Computed values

rev-vdW-DF2 gives the reaction SiHI2* → SiI2* + H* on Si-terminated Mo3Si(110) precovered with 11.8 Si per nm² (1.35 nm² cell) a Si-H bond length in the transition state (breaking bond) of 1.71 Å, an abs(ν$_{imag}$) at the TS, rigid slab of 43 cm⁻¹, a net Bader charge of the adsorbate at the transition state of -0.39 e and a change in forward activation energy on including zero-point energy of -0.08 eV.